HfReTi (space group Imma)
functional: r²SCAN
heat of formation: -0.4 eV/atom

Ca2AuGa5 (space group Amm2)
functional: r²SCAN
heat of formation: -0.6 eV/atom

Rb7KNa4Ce4F24 (space group P1)
functional: r2SCAN+U
heat of formation: -3.5 eV/atom

CuGe4Zr2 (space group Cmcm)
functional: r2SCAN+rVV10
heat of formation: -0.6 eV/atom

ilmenite AgSbO3 (space group R-3), no spin
functional: r²SCAN
heat of formation: -1.1 eV/atom

Ni4Si (space group Cmmm)
functional: r²SCAN
heat of formation: -0.3 eV/atom

Ni6SbTi (space group P4/mmm)
functional: r²SCAN
heat of formation: -0.3 eV/atom

NaO6Si2V (space group C2/c)
functional: r2SCAN+U
heat of formation: -2.9 eV/atom